With vdW-DF-cx, we obtain for CaPdH2 (#166) a volume per atom of 14.2 Å³/atom.

With GGA-PBEsol, we obtain for RbNa2Bi (Fm-3m) an enthalpy of formation of -0.38 eV atom⁻¹.

Calculations on ordered Sc0.5Ga0.5N (#12) with GGA-PBEsol yield a lowest zone-center optical phonon frequency (negative if imaginary) of 116.1 cm⁻¹.

Calculations on Al4NAs2Bi (I-4) with LDA yield a volume per atom of 20.0 Å³/atom.